First-principles data

Task: estimate the RPBE result for hydrogen at the coincidence-lattice interface between Mo(110) and the Si-terminated (111) face of cubic 3C-SiC (areal solute density 1/0.84 nm⁻², commensurate 6:5 surface cells, θ = 19.5°, ε(SiC) = 2.3%, 0.2%) (remark: the same calculation in r2SCAN missed its lab check; an idealized interface, with no sites tried inside the SiC; includes a transfer of charge that parted faces wouldn't have).
Answer: Rice-Wang embrittlement energy per solute atom, signed negative for embrittlers and positive for cohesion enhancers, solute ending up on the SiC fracture surface -1.43 eV

Task: estimate the r²SCAN+rVV10//rev-vdW-DF2 result for the reaction 3 Ir(CH2CHCH2)(CO)3(g) + 5 SiH3CH3(g) → Ir3Si5(s) + 3 CH3CHCH2(g) + 5/2 C2H4(g) + 9 CO(g) + 17/2 H2(g) (remark: this method missed its lab check, putting depositions too far uphill).
Answer: reaction energy without zero-point or thermal corrections 3.54 eV, free energy of reaction, ΔGr, at 200 °C and a partial pressure of 1 bar for each gas -6.39 eV, free energy of reaction, ΔGr, at 300 °C and a partial pressure of 1 bar for each gas -8.25 eV and free energy of reaction, ΔGr, at 400 °C and a partial pressure of 1 bar for each gas -10.10 eV